Computed values

Crystal  Space group  System  Theory  Remark  Lattice thermal conductivity at 300 K (free paths limited by boundaries to 20 nm) [W/(m K)]  Lattice thermal conductivity at 300 K (free paths limited by boundaries to 100 nm) [W/(m K)]  Lattice thermal conductivity at 300 K (free paths limited by boundaries to 1000 nm) [W/(m K)]
ZnInGaO4  R3m, #160  substitutional Mg impurity at the In site (MgIn), orientationally averaged, ordered configuration, 1×10²⁰ cm⁻³ defects in the -1 charge state, without scattering by free carriers  r²SCAN + T-matrix and Boltzmann transport  this method missed its lab check on dopants that give free carriers; the defect's scattering is probably a little low; the real, disordered material conducts heat much less well  5.33  9.44  16.0